{"compound": "a-InGaZnO4 at a low density of 4.75 g/cm³", "system": "Ga atom (bonded to 4 O; 3.51 Å from the defect) at interstitial H (charge -1; as H on metal; nearest metals Zn at 1.7 Å, In at 2.1 Å, Zn at 2.9 Å, In at 2.9 Å and Ga at 3.3 Å)", "method": "r2SCAN", "remark": "not checked against measurements; a learned potential made the glass; usually not the lowest form at this charge; without the cell's charged background, about 0.2 eV higher per unit of positive charge; with the core hole its sign may differ", "initial-state contribution to the Ga 1s binding energy shift from the average over Ga atoms in the defect-free film [eV]": -0.69, "Ga 1s binding energy shift in the initial-state approximation, relative to the same atom without the defect [eV]": -0.68}